Computed values

Se6BrCl2 in Cm by r2SCAN+rVV10 → volume 26.5 Å³ per atom
Al2VS4 in P3m1 by r²SCAN → volume 19.9 Å³ per atom
RbCr2F6 in C2/c by r2SCAN+U → volume 15.5 Å³ per atom
Cr2B2O5 in Cmmm by r2SCAN+U → volume 19.1 Å³ per atom
AgNbS2 in P6_3/mmc by r²SCAN → volume 17.7 Å³ per atom
Y4PtGa12 in Im-3m by PBE → volume 19.0 Å³ per atom
CdScZrF9 in P3m1 by r²SCAN → volume 18.1 Å³ per atom
RbFePdF6 in P4_2/mmc by r2SCAN+U → volume 15.5 Å³ per atom
Cs2NaAgCl6 in Fm-3m by r2SCAN+rVV10 → volume 28.0 Å³ per atom
Hg2TaBr6 in P-1 by r2SCAN+rVV10 → volume 30.0 Å³ per atom
ZrAuGa in P-6m2 by PBE → volume 18.8 Å³ per atom
CsLi4Cl5 in P-4m2 by r2SCAN+rVV10 → volume 22.8 Å³ per atom